compound; space group; theory; strong optical absorption onset E_onset at 10 μm⁻¹ [eV]; reflectance (589 nm) [%]; refractive index at 589 nm; optical extinction coefficient at a wavelength of 589 nm; refractive index at 193 nm; optical extinction coefficient at a wavelength of 193 nm
Mg2ZrTiO6; #146; DD-r2SCANH; 6.233; 10.68; 1.971; 0.000; 3.017; 0.485